At the DFT-HSE06 level, Zn5MgS4Te2 in Cm (remark: without LO-TO splitting) shows a top optical phonon of 341 cm⁻¹.

According to DFT-PBEsol, MoHfC in P31m (remark: doubtful) has a resistivity from phonons at 300 K (in the basal plane) of 96.73 μΩ cm, a resistivity from phonons at 300 K (along c) of 105.9 μΩ cm, an electron-phonon coupling constant λ of 0.500 and an electrons' mean free path at 300 K of 3.061 nm.

According to MACE-MPA-0 (machine-learned potential), InAl4PSb4 in R3m (on the lattice of GaAl4PSb4) has a lowest optical phonon at the zone centre (negative if imaginary) of 29.30 cm⁻¹.

At the DFT-PBEsol level, Al3InN2P2 in P3m1 shows a bulk modulus of 111 GPa.